Relaxed structures from a DFT study of TaAl3 (I4/mmm); D022 structure, under a constant hydrostatic pressure of 8 GPa, in tension along [001]

They can include metastable forms, forms that only their symmetry keeps from distorting, and reference structures, such as a clean host or a free molecule. Many lattices were held, and may come from another functional.

The crystal (TaAl3), relaxed in r2SCAN with its tensile strain held at 1% and its other strains free, under a hydrostatic pressure of 8 GPa:
{"group": "I4/mmm", "cell": {"a": 3.763, "c": 8.433}, "sites": [["Al", "2b", 0, 0, 0.5], ["Al", "4d", 0, 0.5, 0.25], ["Ta", "2a", 0, 0, 0]]}

The crystal (TaAl3), relaxed in r2SCAN with its tensile strain held at 2.5% and its other strains free, under a hydrostatic pressure of 8 GPa:
{"group": "I4/mmm", "cell": {"a": 3.754, "c": 8.558}, "sites": [["Al", "2b", 0, 0, 0.5], ["Al", "4d", 0, 0.5, 0.25], ["Ta", "2a", 0, 0, 0]]}

The crystal (TaAl3), relaxed in r2SCAN with its tensile strain held at 5% and its other strains free, under a hydrostatic pressure of 8 GPa:
{"group": "I4/mmm", "cell": {"a": 3.742, "c": 8.767}, "sites": [["Al", "2b", 0, 0, 0.5], ["Al", "4d", 0, 0.5, 0.25], ["Ta", "2a", 0, 0, 0]]}

The crystal (TaAl3), relaxed in r2SCAN with its tensile strain held at 7.5% and its other strains free, under a hydrostatic pressure of 8 GPa:
{"group": "I4/mmm", "cell": {"a": 3.731, "c": 8.976}, "sites": [["Al", "2b", 0, 0, 0.5], ["Al", "4d", 0, 0.5, 0.25], ["Ta", "2a", 0, 0, 0]]}

The crystal (TaAl3), relaxed in r2SCAN with its tensile strain held at 10% and its other strains free, under a hydrostatic pressure of 8 GPa:
{"group": "I4/mmm", "cell": {"a": 3.722, "c": 9.184}, "sites": [["Al", "2b", 0, 0, 0.5], ["Al", "4d", 0, 0.5, 0.25], ["Ta", "2a", 0, 0, 0]]}

The crystal (TaAl3), relaxed in r2SCAN with its tensile strain held at 12.5% and its other strains free, under a hydrostatic pressure of 8 GPa:
{"group": "I4/mmm", "cell": {"a": 3.715, "c": 9.393}, "sites": [["Al", "2b", 0, 0, 0.5], ["Al", "4d", 0, 0.5, 0.25], ["Ta", "2a", 0, 0, 0]]}

The crystal (TaAl3), relaxed in r2SCAN with its tensile strain held at 15% and its other strains free, under a hydrostatic pressure of 8 GPa:
{"group": "I4/mmm", "cell": {"a": 3.707, "c": 9.602}, "sites": [["Al", "2b", 0, 0, 0.5], ["Al", "4d", 0, 0.5, 0.25], ["Ta", "2a", 0, 0, 0]]}

The crystal (TaAl3), relaxed in r2SCAN with its tensile strain held at 17.5% and its other strains free, under a hydrostatic pressure of 8 GPa:
{"group": "I4/mmm", "cell": {"a": 3.7, "c": 9.811}, "sites": [["Al", "2b", 0, 0, 0.5], ["Al", "4d", 0, 0.5, 0.25], ["Ta", "2a", 0, 0, 0]]}

The crystal (TaAl3), relaxed in r2SCAN with its tensile strain held at 20% and its other strains free, under a hydrostatic pressure of 8 GPa:
{"group": "I4/mmm", "cell": {"a": 3.694, "c": 10.019}, "sites": [["Al", "2b", 0, 0, 0.5], ["Al", "4d", 0, 0.5, 0.25], ["Ta", "2a", 0, 0, 0]]}

The crystal (TaAl3), relaxed in r2SCAN with its tensile strain held at 22.5% and its other strains free, under a hydrostatic pressure of 8 GPa:
{"group": "I4/mmm", "cell": {"a": 3.688, "c": 10.228}, "sites": [["Al", "2b", 0, 0, 0.5], ["Al", "4d", 0, 0.5, 0.25], ["Ta", "2a", 0, 0, 0]]}

The crystal (TaAl3), relaxed in r2SCAN with its tensile strain held at 25% and its other strains free, under a hydrostatic pressure of 8 GPa:
{"group": "I4/mmm", "cell": {"a": 3.683, "c": 10.437}, "sites": [["Al", "2b", 0, 0, 0.5], ["Al", "4d", 0, 0.5, 0.25], ["Ta", "2a", 0, 0, 0]]}

The crystal (TaAl3), relaxed in r2SCAN with its tensile strain held at 30% and its other strains free, under a hydrostatic pressure of 8 GPa:
{"group": "I4/mmm", "cell": {"a": 3.673, "c": 10.854}, "sites": [["Al", "2b", 0, 0, 0.5], ["Al", "4d", 0, 0.5, 0.25], ["Ta", "2a", 0, 0, 0]]}

The crystal (TaAl3), relaxed in r2SCAN with its tensile strain held at 32.5% and its other strains free, under a hydrostatic pressure of 8 GPa:
{"group": "I4/mmm", "cell": {"a": 3.668, "c": 11.063}, "sites": [["Al", "2b", 0, 0, 0.5], ["Al", "4d", 0, 0.5, 0.25], ["Ta", "2a", 0, 0, 0]]}

The crystal (TaAl3), relaxed in r2SCAN with its tensile strain held at 27.5% and its other strains free, under a hydrostatic pressure of 8 GPa:
{"group": "I4/mmm", "cell": {"a": 3.677, "c": 10.646}, "sites": [["Al", "2b", 0, 0, 0.5], ["Al", "4d", 0, 0.5, 0.25], ["Ta", "2a", 0, 0, 0]]}

The crystal (TaAl3), relaxed in PBEsol with its tensile strain held at 1% and its other strains free, under a hydrostatic pressure of 8 GPa:
{"group": "I4/mmm", "cell": {"a": 3.759, "c": 8.436}, "sites": [["Al", "2b", 0, 0, 0.5], ["Al", "4d", 0, 0.5, 0.25], ["Ta", "2a", 0, 0, 0]]}

The crystal (TaAl3), relaxed in PBEsol with its tensile strain held at 2.5% and its other strains free, under a hydrostatic pressure of 8 GPa:
{"group": "I4/mmm", "cell": {"a": 3.75, "c": 8.561}, "sites": [["Al", "2b", 0, 0, 0.5], ["Al", "4d", 0, 0.5, 0.25], ["Ta", "2a", 0, 0, 0]]}

The crystal (TaAl3), relaxed in PBEsol with its tensile strain held at 5% and its other strains free, under a hydrostatic pressure of 8 GPa:
{"group": "I4/mmm", "cell": {"a": 3.737, "c": 8.77}, "sites": [["Al", "2b", 0, 0, 0.5], ["Al", "4d", 0, 0.5, 0.25], ["Ta", "2a", 0, 0, 0]]}

The crystal (TaAl3), relaxed in PBEsol with its tensile strain held at 7.5% and its other strains free, under a hydrostatic pressure of 8 GPa:
{"group": "I4/mmm", "cell": {"a": 3.727, "c": 8.979}, "sites": [["Al", "2b", 0, 0, 0.5], ["Al", "4d", 0, 0.5, 0.25], ["Ta", "2a", 0, 0, 0]]}

The crystal (TaAl3), relaxed in PBEsol with its tensile strain held at 10% and its other strains free, under a hydrostatic pressure of 8 GPa:
{"group": "I4/mmm", "cell": {"a": 3.717, "c": 9.187}, "sites": [["Al", "2b", 0, 0, 0.5], ["Al", "4d", 0, 0.5, 0.25], ["Ta", "2a", 0, 0, 0]]}

The crystal (TaAl3), relaxed in PBEsol with its tensile strain held at 12.5% and its other strains free, under a hydrostatic pressure of 8 GPa:
{"group": "I4/mmm", "cell": {"a": 3.71, "c": 9.396}, "sites": [["Al", "2b", 0, 0, 0.5], ["Al", "4d", 0, 0.5, 0.25], ["Ta", "2a", 0, 0, 0]]}

The crystal (TaAl3), relaxed in PBEsol with its tensile strain held at 15% and its other strains free, under a hydrostatic pressure of 8 GPa:
{"group": "I4/mmm", "cell": {"a": 3.703, "c": 9.605}, "sites": [["Al", "2b", 0, 0, 0.5], ["Al", "4d", 0, 0.5, 0.25], ["Ta", "2a", 0, 0, 0]]}

The crystal (TaAl3), relaxed in PBEsol with its tensile strain held at 17.5% and its other strains free, under a hydrostatic pressure of 8 GPa:
{"group": "I4/mmm", "cell": {"a": 3.696, "c": 9.814}, "sites": [["Al", "2b", 0, 0, 0.5], ["Al", "4d", 0, 0.5, 0.25], ["Ta", "2a", 0, 0, 0]]}

The crystal (TaAl3), relaxed in PBEsol with its tensile strain held at 20% and its other strains free, under a hydrostatic pressure of 8 GPa:
{"group": "I4/mmm", "cell": {"a": 3.689, "c": 10.023}, "sites": [["Al", "2b", 0, 0, 0.5], ["Al", "4d", 0, 0.5, 0.25], ["Ta", "2a", 0, 0, 0]]}

The crystal (TaAl3), relaxed in PBEsol with its tensile strain held at 22.5% and its other strains free, under a hydrostatic pressure of 8 GPa:
{"group": "I4/mmm", "cell": {"a": 3.684, "c": 10.231}, "sites": [["Al", "2b", 0, 0, 0.5], ["Al", "4d", 0, 0.5, 0.25], ["Ta", "2a", 0, 0, 0]]}

The crystal (TaAl3), relaxed in PBEsol with its tensile strain held at 25% and its other strains free, under a hydrostatic pressure of 8 GPa:
{"group": "I4/mmm", "cell": {"a": 3.678, "c": 10.44}, "sites": [["Al", "2b", 0, 0, 0.5], ["Al", "4d", 0, 0.5, 0.25], ["Ta", "2a", 0, 0, 0]]}

The crystal (TaAl3), relaxed in PBEsol with its tensile strain held at 30% and its other strains free, under a hydrostatic pressure of 8 GPa:
{"group": "I4/mmm", "cell": {"a": 3.669, "c": 10.858}, "sites": [["Al", "2b", 0, 0, 0.5], ["Al", "4d", 0, 0.5, 0.25], ["Ta", "2a", 0, 0, 0]]}

The crystal (TaAl3), relaxed in PBEsol with its tensile strain held at 32.5% and its other strains free, under a hydrostatic pressure of 8 GPa:
{"group": "I4/mmm", "cell": {"a": 3.664, "c": 11.067}, "sites": [["Al", "2b", 0, 0, 0.5], ["Al", "4d", 0, 0.5, 0.25], ["Ta", "2a", 0, 0, 0]]}

The crystal (TaAl3), relaxed in PBEsol with its tensile strain held at 35% and its other strains free, under a hydrostatic pressure of 8 GPa:
{"group": "I4/mmm", "cell": {"a": 3.659, "c": 11.275}, "sites": [["Al", "2b", 0, 0, 0.5], ["Al", "4d", 0, 0.5, 0.25], ["Ta", "2a", 0, 0, 0]]}

The crystal (TaAl3), relaxed in PBEsol with its tensile strain held at 27.5% and its other strains free, under a hydrostatic pressure of 8 GPa:
{"group": "I4/mmm", "cell": {"a": 3.673, "c": 10.649}, "sites": [["Al", "2b", 0, 0, 0.5], ["Al", "4d", 0, 0.5, 0.25], ["Ta", "2a", 0, 0, 0]]}

The crystal (TaAl3), relaxed in RPBE with its tensile strain held at 1% and its other strains free, under a hydrostatic pressure of 8 GPa:
{"group": "I4/mmm", "cell": {"a": 3.804, "c": 8.529}, "sites": [["Al", "2b", 0, 0, 0.5], ["Al", "4d", 0, 0.5, 0.25], ["Ta", "2a", 0, 0, 0]]}

The crystal (TaAl3), relaxed in RPBE with its tensile strain held at 2.5% and its other strains free, under a hydrostatic pressure of 8 GPa:
{"group": "I4/mmm", "cell": {"a": 3.795, "c": 8.655}, "sites": [["Al", "2b", 0, 0, 0.5], ["Al", "4d", 0, 0.5, 0.25], ["Ta", "2a", 0, 0, 0]]}

The crystal (TaAl3), relaxed in RPBE with its tensile strain held at 5% and its other strains free, under a hydrostatic pressure of 8 GPa:
{"group": "I4/mmm", "cell": {"a": 3.782, "c": 8.867}, "sites": [["Al", "2b", 0, 0, 0.5], ["Al", "4d", 0, 0.5, 0.25], ["Ta", "2a", 0, 0, 0]]}

The crystal (TaAl3), relaxed in RPBE with its tensile strain held at 7.5% and its other strains free, under a hydrostatic pressure of 8 GPa:
{"group": "I4/mmm", "cell": {"a": 3.771, "c": 9.078}, "sites": [["Al", "2b", 0, 0, 0.5], ["Al", "4d", 0, 0.5, 0.25], ["Ta", "2a", 0, 0, 0]]}

The crystal (TaAl3), relaxed in RPBE with its tensile strain held at 10% and its other strains free, under a hydrostatic pressure of 8 GPa:
{"group": "I4/mmm", "cell": {"a": 3.762, "c": 9.289}, "sites": [["Al", "2b", 0, 0, 0.5], ["Al", "4d", 0, 0.5, 0.25], ["Ta", "2a", 0, 0, 0]]}

The crystal (TaAl3), relaxed in RPBE with its tensile strain held at 12.5% and its other strains free, under a hydrostatic pressure of 8 GPa:
{"group": "I4/mmm", "cell": {"a": 3.754, "c": 9.5}, "sites": [["Al", "2b", 0, 0, 0.5], ["Al", "4d", 0, 0.5, 0.25], ["Ta", "2a", 0, 0, 0]]}

The crystal (TaAl3), relaxed in RPBE with its tensile strain held at 15% and its other strains free, under a hydrostatic pressure of 8 GPa:
{"group": "I4/mmm", "cell": {"a": 3.747, "c": 9.711}, "sites": [["Al", "2b", 0, 0, 0.5], ["Al", "4d", 0, 0.5, 0.25], ["Ta", "2a", 0, 0, 0]]}

The crystal (TaAl3), relaxed in RPBE with its tensile strain held at 17.5% and its other strains free, under a hydrostatic pressure of 8 GPa:
{"group": "I4/mmm", "cell": {"a": 3.74, "c": 9.922}, "sites": [["Al", "2b", 0, 0, 0.5], ["Al", "4d", 0, 0.5, 0.25], ["Ta", "2a", 0, 0, 0]]}

The crystal (TaAl3), relaxed in RPBE with its tensile strain held at 20% and its other strains free, under a hydrostatic pressure of 8 GPa:
{"group": "I4/mmm", "cell": {"a": 3.733, "c": 10.133}, "sites": [["Al", "2b", 0, 0, 0.5], ["Al", "4d", 0, 0.5, 0.25], ["Ta", "2a", 0, 0, 0]]}

The crystal (TaAl3), relaxed in RPBE with its tensile strain held at 22.5% and its other strains free, under a hydrostatic pressure of 8 GPa:
{"group": "I4/mmm", "cell": {"a": 3.727, "c": 10.344}, "sites": [["Al", "2b", 0, 0, 0.5], ["Al", "4d", 0, 0.5, 0.25], ["Ta", "2a", 0, 0, 0]]}

The crystal (TaAl3), relaxed in RPBE with its tensile strain held at 25% and its other strains free, under a hydrostatic pressure of 8 GPa:
{"group": "I4/mmm", "cell": {"a": 3.722, "c": 10.555}, "sites": [["Al", "2b", 0, 0, 0.5], ["Al", "4d", 0, 0.5, 0.25], ["Ta", "2a", 0, 0, 0]]}

The crystal (TaAl3), relaxed in RPBE with its tensile strain held at 30% and its other strains free, under a hydrostatic pressure of 8 GPa:
{"group": "I4/mmm", "cell": {"a": 3.712, "c": 10.978}, "sites": [["Al", "2b", 0, 0, 0.5], ["Al", "4d", 0, 0.5, 0.25], ["Ta", "2a", 0, 0, 0]]}

The crystal (TaAl3), relaxed in RPBE with its tensile strain held at 32.5% and its other strains free, under a hydrostatic pressure of 8 GPa:
{"group": "I4/mmm", "cell": {"a": 3.707, "c": 11.189}, "sites": [["Al", "2b", 0, 0, 0.5], ["Al", "4d", 0, 0.5, 0.25], ["Ta", "2a", 0, 0, 0]]}

The crystal (TaAl3), relaxed in RPBE with its tensile strain held at 27.5% and its other strains free, under a hydrostatic pressure of 8 GPa:
{"group": "I4/mmm", "cell": {"a": 3.717, "c": 10.767}, "sites": [["Al", "2b", 0, 0, 0.5], ["Al", "4d", 0, 0.5, 0.25], ["Ta", "2a", 0, 0, 0]]}
